compound & symmetry & theory & remark & result \\
\hline
BiIn2Te3 & Immm & RPBE & on (001) & potential of zero charge (RPBE) -0.52 V; double-layer capacitance (RPBE) 16.1 μF/cm² \\
(001)-oriented Ir3Li5 surface & Fmmm & DFT-r2SCAN & - & surface energy γ 0.71 J m⁻² \\